Crystal  Space group  Case  Functional  Remark  Electron affinity [eV]  measured
CdHg₂SeO₆  P-1  (001) slab, film thickness 13.9 Å  r²SCAN  -  5.89  -
K₂Pb₂AsSb  P3m1  (11-20) slab, film thickness 8.8 Å  rSCAN  -  2.49  -
Bi₂S₂Te  R-3m  two-dimensional crystal, 2-layer  r2SCAN+D3(BJ)  -  4.86  -
UB2O6  -  sheet  GGA-PBEsol  -  5.43  -
double perovskite BYNO  -  (110) slab, film thickness 11.9 Å  AM05  -  2.07  -
CaGaI3  C2/m  (110) surface, 6.5 Å film  HSE  -  2.58  -
Hf₂TiO₆  P4₂/mnm  (001) slab, film thickness 9.4 Å  DFT-LDA  -  2.63  -
MgHN  Ama2  (110) slab, film thickness 5.3 Å  LAK  -  2.59  -
barite-type barium chromate  -  (100) slab, film thickness 4.5 Å  GGA-PBEsol  -  3.83  -
LiCl₂  P-1  (100) slab, film thickness 14.0 Å  SG4  -  4.15  -
HgPb2Br4  C2/m  (001) surface, 21.7 Å film  HSE12s  -  4.49  -
CrPO₅  P4/n  two-dimensional crystal, 2-layer  r²SCAN  -  6.08  -
calcium oxide (CaO)  P6₃/mmc  (10-11) slab, film thickness 8.3 Å  r²SCAN  -  2.68  CaO (Fm-3m): electron affinity = 1 eV
CsRbLa₂O₄  P-6m2  (11-20) slab, film thickness 9.3 Å  r2SCAN+D4  -  0.59  -
Bi₂Sb₂S₃Te₃  P2/m  two-dimensional crystal, 1L nanosheet  r2SCAN+D3(BJ)  -  4.84  -
Cu2ZrS3  C2/m  (001) surface, 6.4 Å film  r²SCAN  -  4.01  -
Ga2Al2NP3  P3m1  (11-20) surface, 7.3 Å film  HSE12  -  3.44  -
AgVF₆  C2/m  (100) slab, film thickness 3.9 Å  MS1  -  6.28  -
rhombohedral strontium uranate  -  (11-20) slab, film thickness 3.9 Å  HISS  -  1.51  -
HgGaSbTe  R3m  (11-20) slab, film thickness 8.9 Å  r2SCAN+D3(BJ)  -  4.04  -
ordered Hg₀.₆Zn₀.₄Te  I-4m2  (100) slab, film thickness 8.9 Å  rMS-RPBEl  -  3.92  -
Ga4TeSeS2  Pm  sheet, 3 layers  HISS  doubtful  3.48  -
CsHgBrI₂  P2₁/m  (100) slab, film thickness 7.8 Å  r²SCAN  -  3.23  -
ordered CdSe₀.₅Te₀.₅  I-42d  (110) slab, film thickness 8.9 Å  BLYP  -  4.05  -
BaAgBi  P-6m2  (11-20) slab, film thickness 9.7 Å  HSE  -  2.96  -
GaTaO4  Pbcn  (010) surface, 17.4 Å film  GGA-PBEsol  -  4.03  -
TiMo2S5Se  Cm  sheet, 1 layer  r2SCAN+D3(BJ)  doubtful  5.90  -
ordered CdS₀.₂Se₀.₈  I-4m2  (100) slab, film thickness 6.4 Å  r2SCAN+rVV10  -  4.02  -
CsRhSe2  P-3m1  (11-20) surface, 9.7 Å film  rev-vdW-DF2  -  2.94  -
indium oxide (In₂O₃)  C2/m  (001) slab, film thickness 19.8 Å  GGA-PBEsol  -  5.79  In2O3 (Ia-3): electron affinity = 4.5 eV
In₄AlP₂Sb₃  Imm2  (010) slab, film thickness 4.4 Å  HISS+SOC  -  3.76  -
Mg₃SSe₂  Cc  (010) slab, film thickness 12.4 Å  TASK  -  1.51  -